Computed values

With HSE06 with spin-orbit coupling, we obtain for Bi₄Ta₂O₁₁ (space group P1̄) a Rashba contribution to the spin texture at the conduction band edge (HSE06) of 0.00 %, a HSE06 VBM valley splitting of 0.000 meV and a direct–fundamental bandgap difference ΔE_g in HSE06 with SOC of 0.04 eV.